[r2SCAN on HSE06 geometries] monoclinic ZrO2, (Ca_Zr + N_O) complex, charge +2, spin 1/2, on the O site with 3 Zr at a mean 2.09 Å, about C1 symmetry, nucleus: Zr with 7 O at 2.03 to 2.27 Å and 1 N at 2.58 Å, 2.58 Å from the atom with the most spin (remark: the isotropic part is numerically unsure by about 3 MHz; the isotropic part lacks core polarization; in a test radical the isotropic part was over 25% off the all-electron value): isotropic ⁹¹Zr hyperfine coupling a = -10.9 MHz